First-principles data

[DFT (PBEsol)] MgCdTe2 (P-4m2, tetragonal): relative total energy (R3m phase taken as zero) = 1.20 meV atom⁻¹